Computed values

Within r2SCAN with HSE06 band edges, Cr replacing C in 4H-silicon carbide (on the 2a site with 4 Si neighbours at a mean 1.89 Å, with the pure elements as reservoirs) (remark: not checked against measurements) is found to have a formation energy with the Fermi level at midgap of 6.32 eV and an equilibrium charge state for a mid-gap Fermi level of 1 e.
A Hf substitutional in diamond-cubic germanium (space group No. 227) (with the pure elements as reservoirs) was studied in rev-vdW-DF2 with HSE06 band edges (remark: an unsure finite-size correction; not checked against measurements), where its formation energy with the Fermi level at midgap equals 1.41 eV and its equilibrium charge state for a mid-gap Fermi level equals 0.00 e.
An interstitial Pt atom in zinc-blende Ge0.5Si0.5 (with the pure elements as reservoirs) was studied in r2SCAN with HSE06 band edges (remark: a lower state may be missing; not checked against measurements), where its formation energy with the Fermi level at midgap equals 1.45 eV and its equilibrium charge state for a mid-gap Fermi level equals 0.00 e.
Within rev-vdW-DF2 with HSE06 band edges, an interstitial B atom in rhombohedral indium gallium zinc oxide (ZnInGaO4) (space group No. 160) (with the pure elements as reservoirs) (remark: a lower state may be missing; an unsure finite-size correction; not checked against measurements) is found to have a formation energy with the Fermi level at midgap of -2.83 eV and an equilibrium charge state for a mid-gap Fermi level of 3 e.
Within HSE06 hybrid DFT, Y on Ti's site in cubic SrTiO3 (space group Pm-3m) (with the pure elements as reservoirs) (remark: a hybrid suits this metal reservoir poorly; not checked against measurements) is found to have a formation energy with the Fermi level at midgap of 1.88 eV, an equilibrium charge state for a mid-gap Fermi level of -1 e, a formation energy at the VBM for charge state 0 of 3.25 eV and a formation energy at the VBM for charge state -1 of 3.54 eV.
Within HSE06 hybrid DFT, Sb replacing Zr in t-zirconia (with the pure elements as reservoirs) (remark: a hybrid suits this metal reservoir poorly; not checked against measurements) is found to have a formation energy with the Fermi level at midgap of 7.00 eV, an equilibrium charge state for a mid-gap Fermi level of 1 e, a formation energy at the VBM for charge state +1 of 4.13 eV and a formation energy at the VBM for charge state -1 of 11.36 eV.
Ga replacing Zn in cubic zinc telluride (with the pure elements as reservoirs) was studied in HSE06 hybrid DFT (remark: not checked against measurements), where its formation energy with the Fermi level at midgap equals 0.84 eV, its equilibrium charge state for a mid-gap Fermi level equals 1 e, its formation energy at the VBM for charge state +1 equals -0.32 eV and its formation energy at the VBM for charge state -1 equals 3.25 eV.
Interstitial C in As2Se3 (space group C2/m) (with the pure elements as reservoirs) was studied in r2SCAN+rVV10 with HSE06 band edges (remark: a lower state may be missing; not checked against measurements), where its formation energy with the Fermi level at midgap equals 3.09 eV and its equilibrium charge state for a mid-gap Fermi level equals -2 e.